First-principles data

r2SCAN+rVV10 predicts that the reaction H2Se(g) → SeH* + H* (dissociative adsorption; SeH goes to the In atom and H to the P atom) at two bonded surface atoms (bare In and bare P) on InP(110) surface without adsorbates (1.47 nm² supercell) has a transition-state interatomic distance of the Se–In bond made in the reaction of 2.73 Å, a transition-state interatomic distance of the H–P bond made in the reaction of 1.69 Å, a transition-state interatomic distance of the Se–H bond broken in the reaction of 1.85 Å and a lower bound on ν‡ (imaginary mode, absolute value) of 711 1/cm.